Simulation summary

β-Ga2O3 [C2/m], As on O's site, on the 4i site with 3 Ga neighbours at a mean 1.87 Å; DD-RSH-CAM (remark: this charge state isn't settled); shortest As–O bond length, q = +7: 1.70 Å; arsenic displacement from the lattice site in the +7 charge state: 2.44 Å